Calculations on an O atom (bonded to 1 In, 1 Ga and 1 Zn; 2.74 Å from the defect) at interstitial H (charge +1; as a hydroxyl; nearest metals Zn at 2.5 Å, Ga at 2.5 Å, In at 2.6 Å, Ga at 2.7 Å and In at 2.8 Å) in amorphous phase of In-Ga-Zn-O with 2:1:1 cation stoichiometry with HSE06 on r2SCAN geometries (remark: such values missed their lab check; a learned potential made the glass; the sign means little, as η is near 1) yield a ¹⁷O quadrupole coupling constant (C_Q) of 2.68 MHz. With LAK on r2SCAN geometries, we obtain for an O atom (bonded to 1 In and 1 Ga at 1.80 to 2.01 Å) in low-density a-InGaZnO4 model with ρ = 5.53 g·cm⁻³ (sample 4, generated by quenching, no defect introduced) (remark: such values missed their lab check; a learned potential made the glass) a ¹⁷O quadrupole coupling constant (C_Q) of 5.21 MHz. With r2SCAN meta-GGA, we obtain for an O atom (bonded to 2 In and 2 Ga; 3.09 Å from the defect) at an O vacancy holding one H (charge -1; as H on metal; the missing O was bonded to 2 In and 1 Ga; nearest metals Ga at 1.5 Å, In at 2.0 Å, In at 2.4 Å, Ga at 3.0 Å and Ga at 3.4 Å) in amorphous indium gallium oxide with an atomic In:Ga ratio of 1:2 (remark: such values missed their lab check; a learned potential made the glass; metals trap two of the electrons, and in HSE06 such forms are almost never as stable as charge +1) a ¹⁷O quadrupole coupling constant (C_Q) of -2.21 MHz and a quadrupole asymmetry parameter η of 0.57. Calculations on an O atom (bonded to 2 Ga and 2 Zn; 3.12 Å from the defect) at an O vacancy holding one H (charge +1; as H on metal; the missing O was bonded to 1 In and 3 Ga; nearest metals Ga at 1.6 Å, Ga at 2.3 Å, In at 2.4 Å, Ga at 2.5 Å and Ga at 3.1 Å) in amorphous phase of In-Ga-Zn-O with 1:3:2 cation stoichiometry with r2SCAN meta-GGA (remark: such values missed their lab check; a learned potential made the glass) yield a ¹⁷O quadrupole coupling constant (C_Q) of 3.87 MHz and a quadrupole asymmetry parameter η of 0.26.